Simulation summary

BaO2(110) with a NdOCl(001) overlayer was studied in r²SCAN+rVV10, where its ideal work of separation equals 0.267 J/m2, its shortest film–substrate distance equals 3.25 Å and its interface dipole equals 0.303 eV.
Within r²SCAN, LiZnBe5BO8 (P-42m) is found to have a net spin moment of 0.00 Bohr magnetons per atom.
ScAlO3(100) with a SrF2(110) overlayer was studied in r²SCAN+rVV10, where its ideal work of separation equals 1.03 J/m2, its shortest film–substrate distance equals 1.95 Å and its interface dipole equals -1.33 eV.
P21/m ZrTe3(001) on P21/c HfO2(111) was studied in r²SCAN+rVV10 (remark: this method failed a lab check: work of separation), where its ideal work of separation equals 0.436 J/m2.
SrTiO3(100) with a Co2MnGe(110) overlayer, coincidence cell 3 was studied in r²SCAN+rVV10, where its shortest film–substrate distance equals 2.03 Å and its interface dipole equals 0.593 eV.
MgF2(100) with a Ru7B3(10-10) overlayer was studied in r²SCAN+rVV10 (remark: this method failed a lab check: work of separation), where its ideal work of separation equals 0.692 J/m2.
Within r²SCAN+rVV10, HfS2/MoSSe bilayer is found to have an interfacial binding energy (E_b) of 15.7 meV/Å², a vertical distance between the layers of 3.43 Å and an interface dipole of 0.0566 eV.
Within r²SCAN+rVV10, Cu2O(110) with a BaF2(110) overlayer is found to have a shortest film–substrate distance of 2.08 Å.